DFT results

tetragonal ordered Ba0.5Ca0.5PbO3 (No. 123) by DFT-PBE (remark: doubtful: it includes the strain energy of another functional's geometry) => formation energy per atom -1.61 eV/atom